Compound	Space group	Method	Highest phonon frequency [cm-1]	Highest longitudinal phonon frequency at gamma [cm-1]	Mean phonon frequency [cm-1]	Debye temperature of the mean phonon frequency [K]	Widest phonon gap [cm-1]	Zero point energy [meV/atom]
Mg3Nb6O11	P-3m1, no. 164	r²SCAN	736	731	371	711	0	68.9